ordered Ge0.625Si0.375 (R3m) | MS0 | cell volume per atom: 21.5 Å^3/atom
La2Ni8PtSi (Immm) | SevenNet-0 (machine-learned potential) | lowest optical phonon frequency at Γ (imaginary shown as negative): 54.17 cm-1
SrCaZrPbO6 (R3) | HSE06 | calculated lowest direct band-gap energy E_dir: 4.090 eV
In2GaAl2As5 (I-4m2) | r2SCAN | lowest optical phonon frequency at Γ (imaginary shown as negative): 49.80 cm-1
LiFe2Si (Fm-3m) | WC | DOS within ~0.2 eV of E_F: 1.231 states/eV per atom | mean carrier speed at the Fermi energy: 2.548 10⁵ m/s | spin polarisation near the Fermi level: -79.25 % | highest spin magnetic moment among all atomic sites: 1.231 μ_B
CsSnAlF6 (P1) | r2SCAN (remark: doubtful) | directional harmonic mean hole mass ⟨1/m_h*⟩⁻¹: 2.154 m0 | isotropic shear modulus μ (Hill approximation): 12.51 GPa | Young's modulus (Voigt–Reuss–Hill average): 31.96 GPa | Poisson's ratio (Hill): 0.278 | polycrystalline longitudinal sound velocity: 3.143 km/s
Li2SiSe3 (Cc) | r2SCAN+D3(BJ) | formation energy: -1.00 eV per atom
trigonal Li2ZrF6 | r2SCAN+D3(BJ) | highest zone-center phonon frequency of the computed cell: 584.1 cm-1
Cu2SiS3 (Cmc21), (001) biaxial strain, ε = -1% | r2SCAN | cell volume per atom: 17.2 Å^3/atom
LiC2HO2 (P-1) | HSE06+BSE | ground-state direct-exciton binding energy: 2.685 eV
ScInAl2N4 (R-3m), (0001) biaxial strain, ε = -2.4% | B3LYP | calculated lowest direct band-gap energy E_dir: 3.835 eV
SnGe2C5 (R3m) | WC | DOS within ~0.2 eV of E_F: 0.088 states/eV per atom
ordered Hf0.5Zr1.5Pd (P4mm) | HSE06 | C33: 150.3 GPa | C44: 63.79 GPa | Poisson's ratio (Hill): 0.324 | polycrystalline longitudinal sound velocity: 4.660 km/s | polycrystalline shear wave velocity: 2.376 km/s | θ_D from elastic constants: 292.6 K
Ca6S5Se (C2/m), -1% [100] uniaxial strain | HISS | calculated lowest direct band-gap energy E_dir: 4.411 eV
Ta2Nb3VC6 (P3m1) | v2-sregTM | DOS within ~0.4 eV of E_F: 0.387 states/eV per atom
AgTeF6 (Fm-3m), (111) biaxial strain, ε = +0.8% | HSE06 | calculated E_g: 0.00 eV